formula  space group  method  refractive index at 589 nm (at 27° from c)  refractive index at 589 nm (along b)  refractive index at 589 nm (at 42° from a)
C5H10N2O  Cc  r²SCAN+rVV10 shifted to the HSE06 gap  1.55  1.64  1.72